Simulation summary

LaSi2NbO8 in I-4m2, No. 119 by PBEsol -> shear modulus (Hill average) 67.74 GPa, Young's modulus (Hill average) 181.2 GPa, elastic constant C11 337.3 GPa, elastic constant C12 52.35 GPa, elastic constant C13 123.7 GPa, elastic constant C33 434.1 GPa
InGaTe2 in R-3m, neutral Ga vacancy, 28-atom cell by r2SCAN -> mean outward shift of the defect site's first shell of neighbours 0.008 Å, largest shift of a host atom 0.085 Å
HfPtS2Se2 in Pm, No. 6, 2D slab, 2 layers by PBE+D3(BJ) (remark: doubtful: the gap is so narrow that the bands may be inverted) -> hole mass (harmonic mean over directions) 0.324 m_e
WMoS2Se2 in Pm by LDA (remark: doubtful: it includes the strain energy of another functional's geometry) -> formation energy -0.9 eV/atom